Sr3Cu9Ga2 [Immm] was studied in r2SCAN, where its interband ε2 (0.5 eV) equals 82, its interband ε2 (0.75 eV) equals 46, its interband ε2 (1 eV) equals 29, its interband ε2 (1.25 eV) equals 21, its interband ε2 (1.5 eV) equals 15 and its interband ε2 (2 eV) equals 9.7.

Within r2SCAN, SrLa5In6 [Immm] is found to have an interband ε2 (0.5 eV) of 17, an interband ε2 (0.75 eV) of 31, an interband ε2 (1 eV) of 39, an interband ε2 (1.25 eV) of 38, an interband ε2 (1.5 eV) of 31 and an interband ε2 (2 eV) of 24.

Ba2NiAuN [P4/mmm] was studied in r2SCAN, where its interband ε2 (3 eV) equals 5.5 and its interband ε2 (5 eV) equals 6.0.

Zn6Ga12Sn [R-3m] was studied in r2SCAN, where its interband ε2 (0.5 eV) equals 298, its interband ε2 (0.75 eV) equals 147, its interband ε2 (1 eV) equals 86, its interband ε2 (1.25 eV) equals 55, its interband ε2 (1.5 eV) equals 39 and its interband ε2 (2 eV) equals 24.